Fr$_2$RbScF$_6$ (Fm-3m, No. 225); r2SCAN; NN Sc–F separation: 2.02 Å; NN Rb–F separation: 2.70 Å; NN Fr–F separation: 3.36 Å